amorphous GeSe2, one CO molecule, at one cell's lowest site, centred 3.2 Å from the nearest atom of the undisturbed glass, closest contact C to Se 3.22 Å | PBE0-D3(BJ) on r2SCAN+rVV10 geometries (remark: not checked against measurements; a learned potential made the glass) | energy of solution from the gas phase (negative if energetically favourable): -0.23 eV
an extra La atom in amorphous SnO2, charge +3, Fermi level at mid-gap, mean over cells' lowest sites | DD-PBE0 on r2SCAN geometries (remark: not checked against measurements; a learned potential made the glass) | E_sol (ref. free La atom): -14.60 eV
Pd2Si (P-62m, No. 189), La atom occupying a Si lattice site (La(Si)), lowest-energy inequivalent site | PBEsol on r2SCAN geometries (remark: not checked against measurements) | heat of solution of lanthanum (references: bulk La and bulk Si): 1.28 eV
amorphous phase of Zr2Al2O7, one N2 molecule, site of lowest insertion energy in one supercell, nearest atom of the unperturbed glass 1.86 Å from its center, tightest contact N–O 2.28 Å | PBE0-D3(BJ) on r2SCAN+rVV10 geometries (remark: not checked against measurements; a learned potential made the glass; for the intact gas, which may also react with the glass) | energy of solution from the gas phase (negative if energetically favourable): 2.79 eV
IrAl (Pm-3m, No. 221), I interstitial defect (I(i)), energetically preferred site, I surrounded by 2 Al and 4 Ir, off-site Al host atoms, with respect to the isolated I2 molecule | DFT (r2SCAN) (remark: not checked against measurements; the real crystal is probably full of vacancies, unlike this ideal one; the small cell strains the interstitial, raising its energy) | energy of solution ΔE_sol (ZPE not included): 14.37 eV | heat of solution with zero-point correction: 14.41 eV
Au (Fm-3m, No. 225), B interstitial defect (B(i)), B in its ground-state site, adjacent to 6 Au, reference state: alpha-rhombohedral boron | r2SCAN+rVV10 on rescaled r2SCAN geometries (remark: the same calculation in r2SCAN missed its lab check on heats of solution) | energy of solution ΔE_sol (ZPE not included): 1.89 eV
amorphous phase of CaMgSi2O6, one H2O molecule, site of lowest insertion energy in one supercell, nearest atom of the unperturbed glass 1.84 Å from its center, tightest contact H–O 1.55 Å | PBE0-D3(BJ) on r2SCAN+rVV10 geometries (remark: not checked against measurements; a learned potential made the glass; bonds of the glass change; for the intact gas, which may also react with the glass) | energy of solution from the gas phase (negative if energetically favourable): -1.33 eV
OsAl (Pm-3m), Co on Al's site | DFT (r2SCAN) (remark: not checked against measurements) | heat of solution of cobalt (references: bulk Co and bulk Al): 1.59 eV
Ti2AlN (P6_3/mmc, No. 194), Rh atom occupying a N lattice site (Rh(N)) | RPBE on r2SCAN geometries (remark: not checked against measurements) | heat of solution of rhodium (references: bulk Rh, N2): 6.38 eV
NbAl3 (I4/mmm, No. 139), Mn atom occupying an Al lattice site (Mn(Al)), lowest-energy inequivalent site | PBEsol on r2SCAN geometries (remark: not checked against measurements) | heat of solution of manganese (references: bulk Mn and bulk Al): 1.19 eV
Ir interstitial in a-HfAl2O5, in charge state +2, EF = (E_VBM + E_CBM)/2, averaged over the most favourable site per cell | PBEsol on r2SCAN geometries (remark: not checked against measurements; a learned potential made the glass; the glass settled further in some cells) | solution energy relative to bulk Ir: 3.51 eV | E_sol (ref. free Ir atom): -4.86 eV
Ti3SiC2 (P6_3/mmc, No. 194), Rh atom occupying a C lattice site (Rh(C)) | DFT (r2SCAN) (remark: not checked against measurements) | dissolution energy of Rh with bulk Rh and diamond as reference states: 4.88 eV
ZrSi2 (Cmcm, No. 63), fluorine trapped by the zirconium vacancy, F in a 1Si shell, host Si pushed off the lattice, vacancy formation included, source HF, product H2, removed Zr as the pure element | DFT (r2SCAN) (remark: not checked against measurements) | energy of solution ΔE_sol (ZPE not included): 4.31 eV | heat of solution with zero-point correction: 4.26 eV
Al (Fm-3m, No. 225), Br interstitial defect (Br(i)), energetically preferred site, Br with 4 neighboring Al, referenced to Br2 gas | PBEsol on rescaled r2SCAN geometries (remark: not checked against measurements; the small cell strains the interstitial, raising its energy) | energy of solution ΔE_sol (ZPE not included): 3.91 eV | ZPE-corrected solution energy (ZPE from r2SCAN): 3.94 eV
amorphous phase of La2Si2O7, one triplet O2 molecule, guest in the most stable position of one cell, its centre 1.63 Å from the nearest atom of the empty glass, nearest guest–host pair O–O at 2.64 Å | r2SCAN+rVV10 (remark: not checked against measurements; a learned potential made the glass; bonds of the glass change; the search can miss sites where the gas takes an electron or reacts) | energy of solution from the gas phase (negative if energetically favourable): 0.45 eV | vibrational zero-point contribution to the solution energy E_sol: 0.04 eV
TiSi (Pnma, No. 62), Co interstitial defect (Co(i)) | PBEsol on r2SCAN geometries (remark: not checked against measurements) | solution energy of Co relative to bulk Co: 1.41 eV
La interstitial in a-HfSiO4, in charge state +1, EF = (E_VBM + E_CBM)/2, averaged over the most favourable site per cell | PBEsol on r2SCAN geometries (remark: not checked against measurements; a learned potential made the glass; charge or spin leaves the guest in some cells) | solution energy relative to bulk La: -2.93 eV | E_sol (ref. free La atom): -7.68 eV
CuAl2 (I4/mcm, No. 140), Bi atom occupying a Cu lattice site (Bi(Cu)), element-rich limits at μi = μi(pure element) or where a vacancy formation energy reaches zero, other compounds neglected | DFT (r2SCAN) (remark: not checked against measurements) | heat of solution of bulk bismuth at the Cu-rich limit: 3.70 eV | heat of solution of bulk bismuth at the Al-rich limit: 3.21 eV
ScAl (Pm-3m, No. 221), Mo atom occupying a Sc lattice site (Mo(Sc)) | optB86b-vdW on r2SCAN geometries (remark: not checked against measurements) | heat of solution of molybdenum (references: bulk Mo and bulk Sc): 1.76 eV
TaSi2 (P6_222, No. 180), Bi atom occupying a Si lattice site (Bi(Si)) | RPBE on r2SCAN geometries (remark: not checked against measurements) | heat of solution of bismuth (references: bulk Bi and bulk Si): 3.46 eV
TiAl (P4/mmm), interstitial Cl, most stable site, Cl next to 1 Al and 4 Ti, host Al displaced off the lattice sites, Cl taken from Cl2 gas | DFT (r2SCAN) (remark: not checked against measurements; run without spin, though r2SCAN would give the crystal moments) | energy of solution ΔE_sol (ZPE not included): 2.07 eV | heat of solution with zero-point correction: 2.12 eV
Ag interstitial in a-La2O3, in charge state +1, EF = (E_VBM + E_CBM)/2, averaged over the most favourable site per cell | HSE06 on r2SCAN geometries (remark: not checked against measurements; a learned potential made the glass; the glass settled further in some cells) | E_sol (ref. free Ag atom): -1.55 eV
IrSi (Pnma, No. 62), Zn atom occupying an Ir lattice site (Zn(Ir)) | RPBE on r2SCAN geometries (remark: not checked against measurements) | heat of solution of zinc (references: bulk Zn and bulk Ir): 0.92 eV
Re (P6_3/mmc, No. 194), substitutional Zn (Zn(Re)) | RPBE on r2SCAN geometries (remark: not checked against measurements) | solution energy of Zn relative to bulk Zn: 0.81 eV